- In4AlAs2Sb3 (space group Imm2): SOGGA isotropic shear modulus μ (Hill approximation) 23.31 GPa, VRH Young's modulus 60.65 GPa, ν_VRH 0.301, estimated Vickers hardness (empirical correlation) 3.520 GPa, isotropic aggregate V_P 3.874 km/s, v_t (polycrystal) 2.068 km/s
- monoclinic FeCo4Ni8 (space group C2/m): MEAM (force field) isotropic shear modulus μ (Hill approximation) 88.79 GPa, VRH Young's modulus 231.7 GPa, ν_VRH 0.304, isotropic aggregate V_P 6.002 km/s, v_t (polycrystal) 3.182 km/s, θ_D^el 474.8 K
- Sc9In3N2 (space group P-3m1): PET-MAD-S 1.6 (machine-learned potential) isotropic shear modulus μ (Hill approximation) 54.47 GPa, VRH Young's modulus 133.7 GPa, stiffness matrix element C11 164.0 GPa, stiffness matrix element C12 45.59 GPa, stiffness matrix element C13 36.31 GPa, stiffness matrix element C33 170.0 GPa
- monoclinic Nb2Pd7 (space group C2/m): PET-OMat-S (machine-learned potential) isotropic shear modulus μ (Hill approximation) 58.60 GPa, VRH Young's modulus 158.3 GPa, ν_VRH 0.350, isotropic aggregate V_P 4.884 km/s, v_t (polycrystal) 2.343 km/s, θ_D^el 310.7 K